Compound & System & Method & Remark & Result \\
\hline
OH-terminated α-cristobalite SiO2(101) with 4.9 OH nm⁻² as single silanols & reaction O-H* + B(NMe2)3 → O-B(NMe2)2* + HNMe2 (first ligand exchange), 1.63 nm² cell & transition-state theory on r²SCAN+rVV10 & this method missed its lab check on barriers; a lower path may exist & base-10 log of the elementary-step rate constant, in s⁻¹, from the adsorbed initial state at 100 °C 4.7; base-10 log of the elementary-step rate constant, in s⁻¹, from the adsorbed initial state at 200 °C 6.3; base-10 log of the elementary-step rate constant, in s⁻¹, from the adsorbed initial state at 300 °C 7.4; base-10 log of the elementary-step rate constant, in s⁻¹, from the adsorbed initial state at 400 °C 8.1 \\
(0001)-oriented β-Si3N4 covered by NH2 and NH species at respective areal densities of 6.0 and 6.0 per nm² & etch step (*N)2(*NH)SiH + HF(g) + H2O(g) → (*N)2SiHF···*NH2 + H2O(g) (HF adding across the Si-N back bond (to *NH), with H2O as the proton's relay), 1.50 nm² cell & transition-state theory on r²SCAN+rVV10 & this method missed its lab check on barriers; the products lie above the transition state & log base 10 of the per-second reaction rate constant of the adsorbed species at 25 °C -4.3; log base 10 of the per-second reaction rate constant of the adsorbed species at 250 °C 2.8; log base 10 of the per-second reaction rate constant of the adsorbed species at 600 °C 6.6 \\
Si(001)-2×1 topped by a layer of Ge and otherwise clean & reaction CH2* → CH* + H* (decomposition of an adsorbed fragment; the group's H moves to a surface Ge atom that is two bonds from its site) bridging the two atoms of one dimer (Ge and Ge), 2.36 nm² cell & transition-state theory on r²SCAN+rVV10 & this method missed its lab check on barriers & log10 of the barrier-crossing rate constant (k in s⁻¹) at 400 °C -5.3; log10 of the barrier-crossing rate constant (k in s⁻¹) at 600 °C -1.0; log10 of the barrier-crossing rate constant (k in s⁻¹) at 800 °C 1.7; log10 of the barrier-crossing rate constant (k in s⁻¹) at 1000 °C 3.6 \\
clean Si(111)-2x2, adatom model & reaction Sb(CH3)3(g) → Sb(CH3)2* + CH3* (dissociative adsorption; Sb(CH3)2 goes to the Si rest atom and CH3 to the Si adatom) at an adatom and the nearest rest atom (bare Si and bare Si), 1.54 nm² cell & transition-state theory on HSE06-D3(BJ)//r²SCAN+rVV10 & r2SCAN+rVV10 missed its lab check on barriers; a spin crossing wasn't calculated; the path was followed in a higher electronic state; the surface has already gained unpaired spins & log10[k(400 °C)/s⁻¹], starting from the adsorbed state 4.4; log10[k(600 °C)/s⁻¹], starting from the adsorbed state 6.4; log10[k(800 °C)/s⁻¹], starting from the adsorbed state 7.6; log10[k(1000 °C)/s⁻¹], starting from the adsorbed state 8.5 \\